First-principles data

Compound, System, Theory, Remark, "log10 rate constant (cm3 molecule-1 s-1, 100 °C, high-P limit)", "log10 rate constant (cm3 molecule-1 s-1, 200 °C, high-P limit)", "log10 rate constant (cm3 molecule-1 s-1, 300 °C, high-P limit)", "log10 rate constant (cm3 molecule-1 s-1, 400 °C, high-P limit)"
gas-phase reaction Ru(EtCp)(dmpd) + Si(NH2)4 → Ru(EtCp)(NH2) + Si(NH2)3(CH(C(CH2)(CH3))2), "second reactant: a molecular model of an amino group; surface modeled: silicon nitride; dmpd: 2,4-dimethylpentadienyl", transition-state theory with Eckart tunneling on PBE0-D3(BJ)//ωB97X-D3(BJ), "not checked against measurements; another of the model's groups binds in the highest saddle, which may lie too low", -47.7, -39.9, -35.9, -33.0
reaction MoF5(g) + SiHCl3(g) → Mo(SiCl3)F4(g) + HF(g), -, transition-state theory with Eckart tunneling on PBE0-D3(BJ)//ωB97X-D3(BJ) (ωB97X-V for some structures), not checked against measurements, -34.3, -30.3, -27.6, -25.7
gas-phase abstraction pathway from Zn(C2H5)2 + O to Zn(C2H4)(C2H5) + OH, -, transition-state theory with Eckart tunneling on ωB97M-V//ωB97X-D3(BJ), "in ωB97M-V at 300 °C it's limited by collisions, so only an upper bound; overstated, as the saddle lies below the reactants; the pair may be trapped as a complex", -9.2, -9.2, -9.1, -9.1
gas-phase formation of Pt(CH2CHCH2)(CH3S) and CH3CHCH2 from Pt(CH2CHCH2)2 and CH3SH by protonolysis, -, transition-state theory with Eckart tunneling on ωB97M-V//ωB97X-D3(BJ), this method missed its lab check on rates, -16.6, -16.2, -15.9, -15.6
gas-phase reaction of WBr5 with (CH3)2NNH2 to form W(CH3N(CH3)NH)Br4 by proton transfer and HBr elimination, -, transition-state theory with Eckart tunneling on PBE0-D3(BJ)//ωB97X-D3(BJ), "the same calculation in ωB97M-V missed its lab check on rates; overstated, as the saddle lies below the reactants; strong spin-orbit coupling is left out", -12.2, -13.0, -13.5, -13.9
gas-phase formation of B(CH3)2(OCH3) and CH4 from B(CH3)3 and CH3OH by protonolysis, -, transition-state theory with Eckart tunneling on PW6B95-D3(BJ)//ωB97X-D3(BJ), the same calculation in ωB97M-V missed its lab check on rates, -25.9, -23.6, -22.0, -20.8
GeH(CH2CH3)3 + Zn(C2H5)2 → Ge(CH2CH3)4 + ZnH(C2H5) (gas-phase ligand exchange), -, transition-state theory with Eckart tunneling on PW6B95-D3(BJ)//ωB97X-D3(BJ), not checked against measurements, -35.1, -31.1, -28.5, -26.6
gas-phase abstraction TaH3Cp2 + CH3 → TaH2Cp2 + CH4, -, transition-state theory with Eckart tunneling on r2SCAN-D4//ωB97X-D3(BJ), not checked against measurements; strong spin-orbit coupling is left out, -13.1, -13.0, -12.9, -12.8